Computed values

initially bare (110)-oriented InP after a surface uptake of 6.1 × 10¹⁴ HF/cm² (simulation cell with a 1.47 nm² cross-section parallel to the surface) was studied in r2SCAN+rVV10 (remark: from a provisional projection), where its initial-state average ICOHP of the back bonds to P left unbroken, for surface In that gains 2 added F neighbors equals -4.89 eV and its average In-P back-bond ICOHP after surface modification (unbroken bonds, surface In with 2 added F) equals -4.23 eV.